Compound  Symmetry  Functional  Result  experiment
Ba2La2S5  C2/m  DFT-PBE  volume 33.1 Å³/atom  -
MgI2  Pa-3  r2SCAN+rVV10  crystallographic density D_x 4.81 g/cc; formation energy ΔE_cp relative to the most competing phases 149 meV atom⁻¹; atomisation energy per atom 2.65 eV per atom  MgI2 (P-3m1): cohesive energy = 180 kcal/mol, or 2.602 eV per atom; MgI2 (hexagonal, P-3m1): density = 4.43 g/cm³